DFT results

DFT-HSE06 run on ScRuPtSn [I-4m2] (remark: doubtful: it includes the strain energy of another functional's geometry) finished: formation energy from the elements = -0.90 eV atom⁻¹
DFT-r2SCAN run on TaW [R3] finished: density of electronic states g(E) within roughly 0.4 eV on either side of the Fermi level = 0.835 states/eV per atom, mixing enthalpy (reference states: Ta and W, both in space group Pm-3n) = -7.674 meV/atom
DFT-HSE06 run on Ga5AlN2P4 [Cm] finished: calculated largest energy gap near the Fermi level = 1.154 eV, calculated energy gap between occupied and unoccupied states = 1.154 eV
DSH run on BeAl2SiN4 [I-42m], Cd_{Al}, 1 in 16 finished: calculated largest energy gap near the Fermi level = 3.423 eV, M_tot per cell = 1 Bohr magnetons, maximum site-projected spin moment = 0.151 Bohr magnetons
DFT-HSE06 run on Cu2GeS2Se (010) [Imm2], 16.8 Å film finished: electron affinity χ = 4.41 eV
r2SCAN+rVV10 run on Ti3Ni2Si4 [C2/m], (001) surface, 13.6 Å film finished: specific surface energy = 1.91 J m⁻²
HSE06+D3(BJ) run on GeS2 [P42/nmc], vanadium incorporated on the Ge sublattice, 1 in 8 (remark: doubtful: it includes the strain energy of another functional's geometry) finished: ΔE_sub = -0.99 eV
PET-OMAD-S (machine-learned potential) run on Pd4Au3Sn2 [C2/m] (remark: without LO-TO splitting) finished: top zone-centre optical mode = 174 cm-1
DFT-PBEsol run on In2AlP3 (110) [Cmc21], 11.9 Å film finished: calculated bandgap = 1.59 eV
DFT-PBEsol run on Sc2TiGa9 [P4/mmm], Al_{Ga} (site 4 of 4), 1 in 18 finished: ΔE_sub = 0.02 eV
PET-MAD-S 1.6 (machine-learned potential) run on Ga6N5Sb [Pm], V_{Ga}^0 (site 3 of 6), 24-atom cell, from the pure elements finished: E_form = -0.10 eV
DFT-PBEsol run on HfNi2Ga [Fm-3m] finished: density of electronic states g(E) within roughly 0.2 eV on either side of the Fermi level = 0.695 states/eV per atom, average electron speed at the Fermi level = 3.600 10⁵ m/s
DFT (LDA) run on ordered Sc2In0.5Al0.25Ga0.25 [Imm2] finished: density of electronic states g(E) within roughly 0.4 eV on either side of the Fermi level = 1.197 states/eV per atom
DFT-r2SCAN run on Rb2HOBr (010) [P21/m], 4.4 Å film finished: valence band maximum below the vacuum level = 4.89 eV
MS-PBEl run on FeNi4Al3 [Cmmm] (remark: not the ground state; doubtful: it includes the strain energy of another functional's geometry) finished: mixing energy relative to Fe5Al3 and Ni5Al3 in the Cmmm structure = -16.78 meV/atom
HSEsol run on NbPd9Ag2 [P4/mmm], Li_{Ag}, 1 in 4 finished: density of electronic states g(E) within roughly 0.4 eV on either side of the Fermi level = 0.515 states/eV per atom
DFT-r2SCAN run on Sr2MnO3F (100) [P4/nmm], 3.8 Å film (remark: not the ground state) finished: calculated bandgap = 0.45 eV
DFT-HSE06 run on Sn4Bi2P [R-3m], (10-11) surface, 3.7 Å film finished: calculated bandgap = 0.00 eV
DFT-HSE06 run on CoNiSi (001) [Pnma], 3.5 Å film finished: density of electronic states g(E) within roughly 0.2 eV on either side of the Fermi level = 0.317 states/eV per atom, spin polarization around the Fermi energy = -7.35 %, maximum site-projected spin moment = 1.861 Bohr magnetons
DFT (LDA) run on Sn3Ge5Si4 [Cm], Sb_{Sn} (next to 3 Ge and 1 Sn), 1 in 9 (remark: doubtful: it includes the strain energy of another functional's geometry) finished: ΔE_sub = 0.36 eV
DFT (LDA) run on HgZn2S3 (110) [P21], 11.4 Å film finished: valence band maximum below the vacuum level = 5.98 eV
HISS run on Ti10Sn7 (10-11) [P-31m], 8.7 Å film finished: calculated bandgap = 0.00 eV
DFT-PBEsol run on LiZnPO4 [I-4] (remark: without LO-TO splitting) finished: top zone-centre optical mode = 996 cm-1
rMS-RPBEl run on VW2GeSi5 (110) [I4mm], 4.5 Å film finished: density of electronic states g(E) within roughly 0.2 eV on either side of the Fermi level = 0.617 states/eV per atom
DFT-PBEsol run on Li7NbO6 [R3], V_{Li}^0 (site 2 of 3), 28-atom cell finished: calculated largest energy gap near the Fermi level = 3.828 eV, calculated energy gap between occupied and unoccupied states = 0.000 eV
DFT-HSE06 run on Rb2TcBr2I4 (001) [C2/m], 18.9 Å film (remark: doubtful: a label or description may not fit the structure that was computed) finished: vacuum work function = 5.66 eV
PET-OMat-S (machine-learned potential) run on K4Zr5O12 [P-3m1], Cs_{K} (site 2 of 2), 1 in 8 finished: ΔE_sub = 0.75 eV
DFT-PBEsol run on In2AlGa2P3S3 [Pmm2] finished: hole effective mass (harmonic mean over directions) = 0.843 m₀, Hill-averaged shear modulus G_H = 23.68 GPa, VRH Young's modulus = 60.86 GPa, maximum phonon frequency at Γ (simulation cell) = 439.3 cm-1, mixing energy relative to In2Ga3P3S3 and In2Al3P3S3 in the Pmm2 structure = 10.65 meV/atom, polycrystalline Poisson's ratio ν (Hill average) = 0.285
PET-OMat-S (machine-learned potential) run on Pd2Au3Sn2 [C2/m] finished: volume = 18.7 Å³/atom
DFT-PBEsol run on Ca2IrB [R3m] finished: density of electronic states g(E) within roughly 0.4 eV on either side of the Fermi level = 0.605 states/eV per atom
SOGGA run on BaVNiAsP [C2221] finished: density of electronic states g(E) within roughly 0.4 eV on either side of the Fermi level = 0.555 states/eV per atom, spin polarization around the Fermi energy = 35.94 %, maximum site-projected spin moment = 1.063 Bohr magnetons
MACE-MPA-0+D3(BJ) (machine-learned potential) run on ordered BiSbS0.5Te2.5 [Cm], V_{Sb}^0 (site 2 of 2), 30-atom cell, from the pure elements finished: E_form = 1.18 eV